First-principles data

formula  space group  functional  E_form [eV per atom]
FePb3As8O24  C2/m  r2SCAN+U+rVV10  -1.5
LiSrBi  P63/mmc  r2SCAN+rVV10  -1.0